First-principles data

| compound | case | method | result |
|---|---|---|---|
| 6-atom Re cluster on the Cu(100) surface | most stable flat-lying geometry | r2SCAN+rVV10 | shortest Re-Re distance within the cluster 2.30 Å; shortest distance to a surface Cu atom 2.50 Å; net Bader charge on the cluster 0.07 e; net Hirshfeld spin moment on the cluster 0.3 μB; adhesion energy against the free cluster frozen in this shape (positive if bound) 15.66 eV |
| Re_2 supported on CH3-passivated Si(111), every top-layer Si atom capped by a single CH3 | energetically best mounded or standing shape | r2SCAN+rVV10 | shortest Re-Re distance within the cluster 2.08 Å; shortest distance to a surface H atom 1.99 Å; net Bader charge on the cluster 0.18 e; net Hirshfeld spin moment on the cluster 1.9 μB; adhesion energy against the free cluster frozen in this shape (positive if bound) 0.36 eV |
| 5-atom Re cluster on the Co(0001) surface | most stable flat-lying geometry | RPBE | shortest Re-Re distance within the cluster 2.41 Å; shortest distance to a surface Co atom 2.43 Å; net Bader charge on the cluster 0.01 e; net Hirshfeld spin moment on the cluster 0.8 μB; adhesion energy against the free cluster frozen in this shape (positive if bound) 12.89 eV |
| a 4-atom Re cluster on bare ZrN(100) | lowest heaped or upright form | r2SCAN+rVV10 | shortest Re-Re distance within the cluster 2.40 Å; shortest distance to a surface N atom 1.99 Å; net Bader charge on the cluster -1.28 e; net Hirshfeld spin moment on the cluster 3.3 μB; adhesion energy against the free cluster frozen in this shape (positive if bound) 11.99 eV |